{"formula": "(100)-oriented TeSe2 surface", "sg": "No. 5", "xc": "r2SCAN+rVV10", "specific surface energy [J/m2]": 0.2}
{"formula": "Ti3MoFe8", "sg": "R3m", "case": "(10-11) surface", "xc": "DFT-r2SCAN", "specific surface energy [J/m2]": 2.6}